Calculated properties

| Crystal | Symmetry | Theory | Result |
|---|---|---|---|
| F7ReTl2 | C2/c | r2SCAN | average Bader charge of Tl 0.92 e; average Bader charge of Re 2.90 e; average Bader charge of F -0.68 e |
| CaIrZn3 | Cmcm | r2SCAN | real part of the dielectric function at 633 nm -4.9; Im(ε) at 633 nm 13 |
| Cr5Mo11 | Pm | r2SCAN | Drude plasma energy ħΩ_p 3.70 eV; √⟨v_F²⟩ 4.65 ×10⁵ m/s; ρ·λ 18.2 ×10⁻¹⁶ Ω m²; minimum plasma frequency 3.68 eV; plasma frequency along the direction where it is highest 3.72 eV; ρλ along the most favorable axis 18.0 ×10⁻¹⁶ Ω m² |
| LiHfPtIn | F-43m | r2SCAN | formation enthalpy -0.82 eV/atom |
| Cl5K4Na | R-3m | r2SCAN+rVV10 | theoretical Eg (direct) 5.74 eV |
| Sr3Zn4 | Immm | r2SCAN | formation enthalpy -0.22 eV/atom |
| La2SiTe | P63/mmc | r2SCAN+rVV10 | λ_dip (reflectance) 580 nm; dip reflectance 27 % |
| AsC2S3Y6 | C2/m | r2SCAN | imaginary dielectric function ε2 (interband only) at 3 eV 5.2; imaginary dielectric function ε2 (interband only) at 5 eV 7.3 |
| Ba4InSr | P4/mmm | r2SCAN | mean atoms-in-molecules (AIM) basin volume for Ba 53.0 Å³; mean atoms-in-molecules (AIM) basin volume for Sr 69.5 Å³; mean atoms-in-molecules (AIM) basin volume for In 55.2 Å³ |
| BiP2O7 | P21/c | r2SCAN | oxygen 2p occupation number per atom 5.0; band center ε_2p − EF of occupied O states -3.51 eV |
| SeTe2Y6 | C2/m | r2SCAN+rVV10 | mean atoms-in-molecules (AIM) basin volume for Y 23.8 Å³; mean atoms-in-molecules (AIM) basin volume for Te 39.0 Å³; mean atoms-in-molecules (AIM) basin volume for Se 30.4 Å³ |
| Y6CSe2S3 | C2/m | r2SCAN | closest Y–C contact distance 2.46 angstrom; closest Y–S contact distance 2.66 angstrom; closest Y–Se contact distance 2.86 angstrom |
| BS3Sm | Pna21 | r2SCAN shifted to the HSE06 gap | long-wavelength index of refraction 2.47; high-frequency dielectric constant 6.10; RI at 589 nm 2.60; long-wavelength Δn 0.097; optical anisotropy Δn (589 nm) 0.113; Vd 14 |
| ZrRhPt6 | P4/mmm | r2SCAN | small-sphere absorption in water over the 400–700 nm range 10 μm²/μm³; small-sphere absorption in water over the 700–1350 nm range 4.2 μm²/μm³ |
| Ga2Ni3PtSc2 | P3m1 | r2SCAN | Drude plasma energy ħΩ_p 4.49 eV; √⟨v_F²⟩ 4.07 ×10⁵ m/s; ρ·λ 11.0 ×10⁻¹⁶ Ω m²; minimum plasma frequency 3.49 eV; plasma frequency along the direction where it is highest 4.91 eV; ρλ along the most favorable axis 9.16 ×10⁻¹⁶ Ω m² |
| KTl2I3 | Immm | r2SCAN+rVV10 | potassium 3p occupation number per atom 6.0; occupied K 3p band center relative to the valence band maximum -13.16 eV; thallium 6s occupation number per atom 2.0; occupied Tl 6s band center relative to the valence band maximum -4.04 eV; thallium 6p occupation number per atom 0.9; iodine 5p occupation number per atom 5.4 |
| Bi2MgP2Pt7 | I4/mmm | r2SCAN | elastic constant C11 211 GPa; elastic constant C12 129 GPa; elastic constant C13 101 GPa; elastic constant C33 226 GPa; elastic constant C44 38.3 GPa; elastic constant C66 95.1 GPa |
| F2O2Sr2 | C2/m | r2SCAN | elastic constant C46 6.8 GPa |
| Ag3Mg3Sn | P63/m | r2SCAN | imaginary dielectric function ε2 (interband only) at 3 eV 8.6; imaginary dielectric function ε2 (interband only) at 5 eV 2.5 |
| B2N4Nd3 | Immm | r2SCAN | formation enthalpy -1.49 eV/atom |
| Ag4GaSc5 | P4/mmm | r2SCAN | atomic volume 19.7 Å³/atom |
| CGaRu2Sc | Cmcm | r2SCAN | closest Ru–C contact distance 1.83 angstrom; closest Sc–C contact distance 2.45 angstrom; closest Ru–Ga contact distance 2.49 angstrom |
| As4Co6Zn | P-6m2 | r2SCAN | Co 3d partial density of states at the Fermi level per eV per Co atom 0.58; Zn 3d partial density of states at the Fermi level per eV per Zn atom 0.008; As 4s partial density of states at the Fermi level per eV per As atom 0.026; As 4p partial density of states at the Fermi level per eV per As atom 0.18 |
| BaCsPSe4 | P21/m | r2SCAN + spin-orbit coupling | spin splitting ΔEVB 0.00 meV; k-linear spin-splitting coefficient of the valence band 0.00 eV Å; spin splitting of the conduction band 0.00 meV; linear spin-splitting coefficient of the conduction band 0.00 eV Å |